DFT results

The point defect Ge_N (site 2 of 2) in beta-NaFeO2-type MgSiN2 (substitution level 1/16) was studied in GGA-PBEsol, where its calculated maximum gap around the Fermi energy equals 1.860 eV and its calculated electronic gap between occupied and empty levels equals 0.328 eV. In experiments on undoped MgSiN2 (Pna21), the band gap is 5.6 eV (X-ray emission and absorption).
Within HSE06, the point defect Zr_Mo in wolframite-type MgMoO4 (25% Zr substitution) is found to have a length of lattice vector a of 4.708 Å, a unit-cell parameter b of 5.736 Å, a cell length c of 5.020 Å and a change in cell volume per atom of 4.095 %.
The (110) surface of CrMn2Ga (P4/mmm) (d_slab = 6.0 Å) was studied in r²SCAN (remark: doubtful), where its average DOS within approximately ±0.2 eV of the Fermi level equals 0.584 states/eV per atom, its spin polarisation near the Fermi level equals -1.41 % and its largest local spin magnetic moment μ_spin equals 4.073 μB.
BaRu2Ge2 (Fddd) was studied in GGA-PBEsol, where its average DOS within approximately ±0.4 eV of the Fermi level equals 0.352 states/eV per atom.
Within r²SCAN, the point defect v_Zn[0] in BaZnCr2O8 (R-3) (48-atom simulation cell) is found to have a net spin magnetization integrated over the cell of 2 μB and a largest local spin magnetic moment μ_spin of 0.111 μB.
The (100) surface of SrTe2 (I4/mcm) (d_slab = 3.5 Å) was studied in PET-MAD-S 1.6 (machine-learned potential), where its specific surface energy equals 0.51 J m-2.
The (101) surface of Sc3Ir2Ni (P4/mmm) (d_slab = 12.0 Å) was studied in WC, where its average DOS within approximately ±0.2 eV of the Fermi level equals 0.469 states/eV per atom.
A sheet of Li2PdBr6 (P-31m) (3 layers) was studied in vdW-DF2, where its electron affinity equals 6.49 eV.
Within HSE06, the (11-20) surface of Ba2Pt6GeAs (R-3m) (d_slab = 10.0 Å) is found to have a calculated energy band gap of 0.00 eV.
Within HSEsol, MgNiO3 (R-3) is found to have a calculated maximum gap around the Fermi energy of 3.086 eV and a calculated electronic gap between occupied and empty levels of 3.086 eV.
Within HSE06, the point defect Zn_Al (site 1 of 2) in Cu5Al (P3m1) (25% Zn substitution) is found to have an average DOS within approximately ±0.4 eV of the Fermi level of 0.219 states/eV per atom.
Ni2PdSn4 (C2/m) was studied in HSE06, where its calculated energy band gap equals 0.00 eV.